Calculated properties

DFT (PBE) gives TiNbO4 (Pca21) (-3.6% biaxial strain in the (100) plane) a magnetization M of 0.12 μ_B/atom.
DFT (PBEsol) gives MnPdTe2 (P-3m1, No. 164) (-1.5% uniaxial strain along [0001], other dimensions held) a magnetization M of 0.87 μ_B/atom.
DFT (PBEsol) predicts that TiBiFe2O6 (R3, No. 146) (-2.4% uniaxial strain along [0001], other dimensions held) has a magnetization M of 0.00 μ_B/atom.
r2SCAN meta-GGA gives ZrVN2 (P4/mmm, No. 123) (on the lattice of ZrNbN2) (remark: doubtful) a magnetization M of 0.55 μ_B/atom.